DFT results

Pb3V (#223) | PW91 | net magnetic moment 0.8 μB/atom
CdMgO3Zn (#8) | MACE-MPA-0 (machine-learned potential) (remark: without LO-TO splitting) | highest zone-center phonon frequency 498 cm-1
INdO (#129), at 8 GPa | PBE+D3(BJ) | net magnetic moment 1.0 μB/atom
Hg5S3Se2 (R3m) | MACE-MPA-0 (machine-learned potential) | lowest optical phonon at the zone centre (negative if imaginary) 16.47 cm⁻¹
In8Sb7As (Fmm2) | PBEsol | formation energy -0.1 eV/atom
Mg4SnSiO8 (F-43m) | PBEsol | static dielectric constant 10
GeO6SiSn (#3) | PBEsol (remark: doubtful) | hole mass (harmonic mean over directions) 2.568 m_e
SrFe3V4O12 (C2/m) | PBE+U | lattice constant a 10.56 Å | lattice constant b 7.589 Å | lattice constant c 7.506 Å | β of the conventional cell 134.6 °
Ge2PbSi (#156), +2% biaxial strain in the (0001) plane | PET-OMAD-S (machine-learned potential) | energy relative to the unstrained cell 7.074 meV/atom | mean in-plane stress, positive in tension 2.053 GPa
BaHf2O6Sr (#123), +1.6% biaxial strain in the (110) plane | CHGNet 0.3.0 (machine-learned potential) | energy relative to the unstrained cell 6.173 meV/atom | mean in-plane stress, positive in tension 4.147 GPa
FeLa2O6Ti (#123) | PBEsol | net magnetic moment 0.2 μB/atom
CdGd2Rh2Sn3 (#63) | PBE+U | formation energy -0.6 eV/atom